DFT results

Crystal & Space group & System & Theory & Remark & Result \\
\hline
CoAuSi$_4$ & R$\bar{3}$m, No. 166 & +1.6% biaxial strain in the (10-10) plane & PBEsol & - & D(E) averaged from about 0.2 eV below to about 0.2 eV above E$_F$ 0.381 states/eV per atom \\
InBN2 & P3m1 & - & HSE03 & - & calculated min. direct gap 1.747 eV \\
α-scandium & - & at 1.5 GPa & PET-OMat-S (machine-learned potential) & - & lowest zone-center optical phonon frequency (negative if imaginary) 127.0 cm^-1 \\
Hg$_2$SSe & P$\bar{4}$m2, No. 115 & +1% biaxial strain in the (001) plane, other dimensions held & Stillinger-Weber (force field) & without LO-TO splitting & ω$_{max}$(Γ) 332 cm^-1 \\
InB$_2$N$_3$ & P$\bar{6}$m2, No. 187 & on the lattice of GaB2N3 & r2SCAN+D3(BJ) & - & D(E) averaged from about 0.4 eV below to about 0.4 eV above E$_F$ 0.306 states/eV per atom \\
Ruddlesden-Popper Sr$_2$ZrO$_4$ & I4/mmm, No. 139 & -0.5% uniaxial strain along [110] & PBEsol & - & atomic volume 15 A^3/atom \\
Ga$_7$AlSb$_8$ & Pmm2, No. 25 & - & PBEsol & - & atomic volume 29 A^3/atom \\
LiCuZrS$_3$ & Cmcm, No. 63 & - & PET-OMat-S (machine-learned potential) & - & atomic volume 18 A^3/atom \\